DFT-r2SCAN run on orthorhombic La3Ni (space group Cmcm) finished: calculated Eg = 0.00 eV
DFT-r2SCAN run on hexagonal CaGaSi (space group P-6m2) finished: Ca-site Vzz = 0.82 ×10²¹ V/m², Ca-site field-gradient asymmetry parameter = 0.00, modulus of the calcium nuclear quadrupole coupling e²Qq/h = 0.809 MHz, frequency of the uppermost Ca NQR line = 0.173 MHz, Ga-site Vzz = 1.73 ×10²¹ V/m², Ga-site field-gradient asymmetry parameter = 0.00